Calculated properties

| compound | space group | case | measured | method | result |
|---|---|---|---|---|---|
| MoGaO2 | P2/m | - | - | DFT (r2SCAN) | formation energy from the elements -1.5 eV atom⁻¹ |
| ordered ZnSe0.8S0.2 | R3m | - | - | r2SCAN+rVV10 | calculated density 5.13 g cm⁻³; decomposition energy ΔEd (compound minus competing phases) 8 meV atom⁻¹; cohesive energy 3.07 eV atom⁻¹ |
| MoZrN | P4/nmm | - | - | DFT (r2SCAN) | bulk modulus 257 GPa |
| GaNaS2 | I-42d | - | - | DFT (r2SCAN) | net magnetization 0.0 μB/atom |
| HfMn7Co16Si8 | Fm-3m | - | - | DFT (r2SCAN) | modulus of rigidity (G) 122 GPa; Young modulus 311 GPa |
| CrTc2O2F7 | C2/c | - | - | r2SCAN+U | modulus of rigidity (G) 42 GPa; Young modulus 92 GPa |
| alpha-boron trioxide | - | - | density 2.56 g/cm³ (B2O3-I (hexagonal)) | derived from the RPA on the volume (on r2SCAN's orbitals) | theoretical density from the RPA equilibrium volume 2.55 g cm⁻³ |
| SnCoNiCuS4 | P21 | - | - | r2SCAN+rVV10 | maximum on-site magnetic moment 2.16 μB; saturation magnetic polarisation Js 0.00 T; energy of the lowest non-ferromagnetic order relative to the ferromagnetic state -16 meV per magnetic atom |
| CaNaSb | Pnma | - | - | hybrid DFT (HSE06) | computed band gap 1.7 eV |
| Na3FeAs2 | Ibam | (010) surface | - | DFT (r2SCAN) | surface energy per unit area 0.3 J/m2 |
| Sn5Si | Imm2 | - | - | DFT (r2SCAN) | formation energy from the elements 0.1 eV atom⁻¹ |
| Th3P4-type Ti3N4 | I-43d | - | - | DFT (r2SCAN) | formation energy from the elements -1.5 eV atom⁻¹ |